r2SCAN+rVV10+SOC gives the (100) surface of Ta2PtPd4 (C2/m) (4.4 Å film) (remark: doubtful) a DOS within ~0.2 eV of EF of 0.583 states/eV per atom.

optPBE-vdW predicts that the (010) facet of Ti4W (P21/m, No. 11) (9.1 Å film) has a DOS within ~0.2 eV of EF of 1.627 states/eV per atom.

AM05 gives ordered RuGe0.2Si0.8 (P4/mmm, No. 123) a DOS within ~0.2 eV of EF of 0.103 states/eV per atom.

HSEsol predicts that the (100) facet of GaSb (I-4m2, No. 119) (8.2 Å film) has a DOS within ~0.2 eV of EF of 0.316 states/eV per atom.

HSE12s predicts that a (10-10) thin film of As2GaY6 (about 14 Å thick (on the ordered crystal's own axes), with La for the outermost Y) has a DOS within ~0.2 eV of EF of 0.932 states/eV per atom.

HSEsol predicts that the (001) facet of BMn (Cmcm, No. 63) (17.6 Å film) has a DOS within ~0.2 eV of EF of 0.237 states/eV per atom, a spin polarization P close to the Fermi level of -6.32 % and a largest local spin magnetic moment μ_spin of 3.466 μB.

r2SCAN+SOC predicts that the (001) surface of Y2C (Fd-3m) (12.8 Å film) has a DOS within ~0.2 eV of EF of 0.664 states/eV per atom.

PBEsol predicts that CaCuP2 (Cmcm, No. 63) has a DOS within ~0.2 eV of EF of 0.251 states/eV per atom.

r2SCAN gives the (001) facet of Ag2Au3In2 (C2/m, No. 12) (12.9 Å film) a DOS within ~0.2 eV of EF of 0.284 states/eV per atom.

HISS+SOC gives ordered GaAs0.5Sb0.5 (P21, No. 4) a DOS within ~0.2 eV of EF of 0.321 states/eV per atom.

PBEsol gives a (110) thin film of Au2HfZn (about 9 Å thick, with Zr for the outermost Hf) a DOS within ~0.2 eV of EF of 0.631 states/eV per atom.

r2SCAN gives the (11-20) facet of AlCoCu6 (R-3m, No. 166) (6.0 Å film) a DOS within ~0.2 eV of EF of 0.365 states/eV per atom, a spin polarization P close to the Fermi level of -19.32 % and a largest local spin magnetic moment μ_spin of 1.947 μB.